First-principles data

mBJ predicts that BaCaZr₂O₆ (Amm2, orthorhombic) has a CBM effective mass of 0.87 mₑ.
DFT (PBEsol) gives B4BiAsSb2 (Amm2) a CBM effective mass of 0.31 mₑ.
DFT (r2SCAN) gives Y₂TaNbO₈ (P2, monoclinic) (remark: doubtful) a CBM effective mass of 3.79 mₑ.
hybrid DFT (HSE06) gives LiNbRuGe (F4̄3m, cubic) a CBM effective mass of 0.35 mₑ.
AK13 gives Ba₃VN₃ (Cmcm, orthorhombic) a CBM effective mass of 0.73 mₑ.
HSE03 predicts that wurtzite MgTe has a CBM effective mass of 0.18 mₑ.
r2SCAN+D3(BJ) gives C₁₁H₁₂FIN₄O₃ (P1, triclinic) (at 0.5 GPa) a CBM effective mass of 1.76 mₑ.
DFT (PBEsol) gives InAl₃P₃Sb (Pmm2, orthorhombic) (+2% uniaxial strain along [001]) a CBM effective mass of 0.30 mₑ.
HSE06+D3 gives Hf₄SnS₉Se (P3m1, trigonal) a CBM effective mass of 0.55 mₑ.
DFT (r2SCAN) gives SnSi₄O₉ (C2, monoclinic) (remark: doubtful) a CBM effective mass of 1.44 mₑ.
TPSS predicts that LaKSeTe (R3m) has a CBM effective mass of 0.64 mₑ.
PBEsol+D3 gives HgGa₄As₄S (R3m, rhombohedral) (remark: doubtful: the gap is so narrow that the bands may be inverted) a CBM effective mass of 0.02 mₑ.
TASK predicts that RbRhSe₂ (R3̄m, rhombohedral) has a CBM effective mass of 0.39 mₑ.
DFT (r2SCAN) gives Na2Zn2SbAs (P-4m2) (remark: doubtful: the gap is so narrow that the bands may be inverted) a CBM effective mass of 0.03 mₑ.
DFT (LDA) gives Ac₂SiI₂ (P3̄m1, trigonal) (+2% biaxial strain in the (0001) plane) a CBM effective mass of 0.29 mₑ.
DFT (PBEsol) gives Ga₂Al₅P₇ (R3m, rhombohedral) (-1% uniaxial strain along [11-20]) (remark: doubtful) a CBM effective mass of 0.34 mₑ.